Calculated properties

crystal & system & functional & remark & result \\
\hline
amorphous-phase InGaZnO$_{4}$ & In atom (bonded to 6 O; 2.94 Å from the defect) at interstitial H (charge +1; as a hydroxyl; nearest metals Ga at 2.3 Å, In at 2.6 Å, Ga at 2.6 Å, Zn at 2.7 Å and Ga at 2.9 Å) & HSE06 on r²SCAN geometries & such values missed their lab check, which had only other elements; a learned potential made the glass & quadrupole coupling C_Q of ¹¹⁵In -158 MHz \\
amorphous In-Zn oxide (In:Zn = 5:1) & In atom (bonded to 5 O; 3.66 Å from the defect) at an O vacancy holding one H (charge -1; as H on metal; the missing O was bonded to 3 In; nearest metals In at 1.9 Å, In at 2.0 Å, In at 2.4 Å, In at 2.7 Å and Zn at 4.0 Å) & LAK on r²SCAN geometries & such values missed their lab check, which had only other elements; a learned potential made the glass; the structure isn't a minimum in HSE06; it may ionize in a larger cell; metals trap two of the electrons, and in HSE06 such forms are almost never as stable as charge +1 & quadrupole coupling C_Q of ¹¹⁵In -217 MHz \\
amorphous oxide of In and Ga in the atomic ratio 2:1 & In atom (bonded to 6 O at 2.08 to 2.51 Å), sample 1, generated by quenching, no defect introduced & r²SCAN with semicore states & such values missed their lab check, which had only other elements; a learned potential made the glass; the sign means little, as η is near 1 & quadrupole coupling C_Q of ¹¹⁵In -217 MHz \\
amorphous mixed oxide of indium, gallium and zinc in the atomic proportions 10:1:1 & In atom (bonded to 5 O; to 6 O without the defect; 2.31 Å from the defect) at an O vacancy (charge 0; the missing O was bonded to 3 In; nearest metals In at 1.9 Å, In at 2.0 Å, In at 2.3 Å, In at 3.5 Å and In at 3.8 Å) & HSE06 on r²SCAN geometries & such values missed their lab check, which had only other elements; a learned potential made the glass; it may ionize in a larger cell & quadrupole coupling C_Q of ¹¹⁵In 180 MHz \\
amorphous In-Zn oxide (In:Zn = 1:1) & In atom (with a share of the trapped electrons; neighbours O at 2.14, 2.17, 2.28, 2.28 and 2.43 Å; nearest metal Zn at 2.78 Å; 1.8 Å from the defect) at an O vacancy (charge 0; the missing O was bonded to 2 In and 1 Zn; nearest metals In at 1.7 Å, Zn at 1.7 Å, In at 1.8 Å, Zn at 3.4 Å and Zn at 3.5 Å) & HSE06 on r²SCAN geometries & such values missed their lab check, which had only other elements; a learned potential made the glass & quadrupole coupling C_Q of ¹¹⁵In 229 MHz; field-gradient asymmetry η 0.65 \\
amorphous mixed oxide of indium, gallium and zinc in the atomic proportions 2:1:2 & In atom (bonded to 5 O; to 6 O without the defect; 3.65 Å from the defect) at interstitial H (charge -1; as a hydroxyl; nearest metals Zn at 2.6 Å, In at 2.7 Å, In at 2.7 Å, In at 2.8 Å and Zn at 3.0 Å) & HSE06 on r²SCAN geometries & such values missed their lab check, which had only other elements; a learned potential made the glass; metals trap two of the electrons, and in HSE06 such forms are almost never as stable as charge +1; includes a lasting rearrangement of the glass & quadrupole coupling C_Q of ¹¹⁵In 103 MHz \\
amorphous-phase In$_{2}$O$_{3}$ & In atom (bonded to 6 O; 3.43 Å from the defect) at an O vacancy (charge +2; the missing O was bonded to 4 In; nearest metals In at 2.3 Å, In at 2.5 Å, In at 2.5 Å, In at 2.6 Å and In at 3.1 Å) & HSE06 on r²SCAN geometries & such values missed their lab check, which had only other elements; a learned potential made the glass & quadrupole coupling C_Q of ¹¹⁵In 244 MHz \\
amorphous In-Ga-Zn oxide (In:Ga:Zn = 2:3:1) & In atom (bonded to 6 O; 2.87 Å from the defect) at interstitial H (charge -1; as a hydroxyl; nearest metals Ga at 2.5 Å, Ga at 2.6 Å, Ga at 2.6 Å, In at 2.9 Å and In at 2.9 Å) & HSE06 on r²SCAN geometries & such values missed their lab check, which had only other elements; a learned potential made the glass; it may ionize in a larger cell; metals trap two of the electrons, and in HSE06 such forms are almost never as stable as charge +1; the sign means little, as η is near 1 & quadrupole coupling C_Q of ¹¹⁵In -158 MHz \\